Formula	Space group	System	Theory	Electronic DOS in a window of about ±0.2 eV centered on the Fermi energy [states/eV per atom]
CoPdSi2	P21	-4.5% biaxial strain in the (001) plane, other dimensions held	revTPSS	0.362